Computed values

Calculations on a surface Ru atom (bonded to 9 Ru, and to Sn of the adsorbate; level with the adsorbate-free surface's top heavy atom; one of 2 alike) beside intact adsorbed Sn(NMe2)4 on bare Ru(0001) (coverage 0.99 per nm²) with RPBE ΔSCF on r2SCAN+rVV10 geometries (remark: its lab check passed, but had no case like this; partly dissociated, with a bond stretched by over 18%; at best metastable, as a reacted form is lower) yield a Ru 3d5/2 core-level binding energy relative to E$_F$ (calibrated against one experimental peak) of 279.56 eV and a Ru 3d5/2 relative binding energy (substrate line set to zero) of -0.44 eV. Calculations on a surface Ru atom (bonded to H, 6 Al and 4 Ru, and to Si of the adsorbate; 0.1 Å above the adsorbate-free surface's top heavy atom) beside reacted SiH2 (split into SiH (on Ru) and H (on Ru)) on bare RuAl (110) substrate (surface coverage 1.00 nm⁻²) with PBEsol ΔSCF on r2SCAN+rVV10 geometries (remark: its lab check passed, but had no case like this; its calibration, in a metal, may not carry over; other products may be lower) yield a Ru 3d5/2 core-level binding energy relative to E$_F$ (calibrated against one experimental peak) of 279.02 eV.